When Ti₁₀PbSi in #12 is calculated with PET-OMAD-S (machine-learned potential), the transverse acoustic velocity v_T in polycrystalline form is 2.383 km s⁻¹ and the θ_D from elastic constants is 313.0 K.
When ordered InP₀.₅As₀.₅ in #11 is calculated with PBEsol, the transverse acoustic velocity v_T in polycrystalline form is 2.335 km s⁻¹ and the θ_D from elastic constants is 258.1 K.
We ran r2SCAN on GdAgO in #129 and found that its transverse acoustic velocity v_T in polycrystalline form is 1.890 km s⁻¹ and its θ_D from elastic constants is 236.5 K.
When Tl₂MoO₂S₂ in #15 is calculated with HSE12s, the transverse acoustic velocity v_T in polycrystalline form is 0.789 km s⁻¹ and the θ_D from elastic constants is 89.42 K.
When TaPt2Cu in Pmmm is calculated with HSE06, the transverse acoustic velocity v_T in polycrystalline form is 2.399 km s⁻¹ and the θ_D from elastic constants is 325.1 K.
When Rb₂KNaPt₂C₄ in #8 is calculated with PBEsol, the transverse acoustic velocity v_T in polycrystalline form is 1.900 km s⁻¹ and the θ_D from elastic constants is 220.6 K.
When K₂NaBr₃ in #71 is calculated with PBEsol, the transverse acoustic velocity v_T in polycrystalline form is 1.746 km s⁻¹ and the θ_D from elastic constants is 182.1 K.
When InAl₄P₂As₃ in #160 is calculated with PBEsol, the transverse acoustic velocity v_T in polycrystalline form is 3.219 km s⁻¹ and the θ_D from elastic constants is 376.4 K.
We ran MACE-MPA-0 (machine-learned potential) on SrAg₃AlGa in #194 and found that its transverse acoustic velocity v_T in polycrystalline form is 1.914 km s⁻¹ and its θ_D from elastic constants is 228.8 K.
We ran PBEsol on GaNbO4 in Cmcm and found that its transverse acoustic velocity v_T in polycrystalline form is 2.965 km s⁻¹ and its θ_D from elastic constants is 423.7 K.
We ran r2SCAN on IrPt₂Cu in #47 and found that its transverse acoustic velocity v_T in polycrystalline form is 2.207 km s⁻¹ and its θ_D from elastic constants is 304.9 K.
We ran rigid-ion Morse (force field) on Mg₂ZrTi₃O₁₀ in #8 and found that its transverse acoustic velocity v_T in polycrystalline form is 4.375 km s⁻¹ and its θ_D from elastic constants is 632.5 K.